* ordered In$_{0.5}$Ga$_{0.5}$As, primary In recoil, ZB with CuAu ordering, 4 As nearest neighbours, 144-atom cell, 0 K, PKA direction ~3° off [100], 56° off the nearest-neighbour bond, straight-line miss distance 1.9 Å at the As atom 4.5 Å ahead, single run at 18.8 eV: r²SCAN molecular dynamics Ga–In distance of closest approach in the simulation cell 2.93 Å, In–In distance of closest approach in the simulation cell 2.15 Å